Computed values

| formula | space group | system | functional | average κ$_L$ at 300 K (HSE06, BTE) [W/mK] | smallest eigenvalue of κ$_{lat}$ (HSE06, phonon BTE, T = 300 K) [W/mK] | ratio of maximum to minimum directional lattice thermal conductivity at 300 K from the Boltzmann transport equation with HSE06 | mean relative phonon linewidth at 300 K (BTE, HSE06) [%] | relative weight of the Wigner coherence term in κ$_{lat}$ at 300 K (BTE with the HSE06 hybrid functional) [%] |
|---|---|---|---|---|---|---|---|---|
| tetragonal ordered Mg$_{0.5}$Hg$_{0.5}$SnP$_2$ | I$\bar{4}$ | temperature: 300 | Boltzmann equation in the hybrid HSE06 | 5.69 | 5.14 | 1.16 | 0.75 | 0.97 |